Computed values

Task: estimate the r2SCAN result for K$_{3}$RhHfSb$_{3}$F$_{24}$ [Pmm2, No. 25].
Answer: enthalpy of formation -2.8 eV/atom

Q: What does r2SCAN give for AgAl12O18 [P2/m]?
A: The enthalpy of formation is -3.1 eV/atom.

Task: estimate the PBEsol result for Hf$_{6}$Pb$_{3}$C$_{4}$ [P6$_{3}$/mmc, No. 194].
Answer: enthalpy of formation -0.7 eV/atom

Q: What does r2SCAN+rVV10 give for Hf4Nb4TlSi8Sb4Te4 [Cmmm]?
A: The enthalpy of formation is -0.6 eV/atom.